Calculated properties

AM05 run on Ga5As4Sb (space group Cm), Al substituting for Ga (site 2 of 5), 1 in 15 (remark: doubtful: it includes the strain energy of another functional's geometry) finished: ΔE_sub = -0.11 eV
PBEsol run on Cu₈As (copper arsenide) (space group I4/mmm, no. 139), (110) surface, d_slab = 10.8 Å finished: vacuum work function = 4.74 eV